compound & case & method & remark & adsorption energy (negative if bound) [eV] \\
\hline
CHF3 adsorbed on Si(111), with one Cl on each top Si atom & coverage 0.87 per nm², intact & r²SCAN+rVV10 & not checked against measurements & -0.17 \\
O₂ on GaN(0001) covered by F at three-quarters of a monolayer, counted per top Ga atom & intact molecule, surface coverage 0.95 nm^-2 & RPBE-D3//r²SCAN+rVV10 & not checked against measurements; the slab has an unscreened polarization field & 0.06 \\
HCOOH adsorbed on Rh(111) with a precoverage of 3.0 PF₃ nm⁻² & slab cell with a surface area of 1.01 nm² & optB88-vdW//rev-vdW-DF2 & the same calculation in rev-vdW-DF2 missed its lab check on clean surfaces & -0.89 \\
Mo(CO)₆-adsorbed hydroxylated m-HfO₂ (001) surface, 7.6 bridging OH groups/nm² & intact molecule, surface coverage 0.95 nm^-2 & ωB97M-V//r²SCAN+rVV10 & not checked against measurements & -0.79 \\